DFT results

amorphous form of InGaZnO4, Zn atom (bonded to 4 O; 3.56 Å from the defect) at an O vacancy holding one H (charge -1; as H on metal; the missing O was bonded to 3 In and 1 Zn; nearest metals Zn at 1.7 Å, In at 2.0 Å, In at 2.3 Å, In at 2.3 Å and Zn at 3.0 Å)
functional: r²SCAN
remark: not checked against measurements; a learned potential made the glass; it may ionize in a larger cell; metals trap two of the electrons, and in HSE06 such forms are almost never as stable as charge +1; without the cell's charged background, about 0.2 eV higher per unit of positive charge; with the core hole its sign may differ
initial-state Zn 1s core-level binding energy shift relative to the Zn average in the defect-free film: 0.41 eV
defect-induced initial-state shift in the Zn 1s binding energy of the same atom: -0.07 eV